* monoclinic Mg5HgSTe2Se3 in Cm: GLLB-SC mh* (harmonic average over directions) 0.597 m₀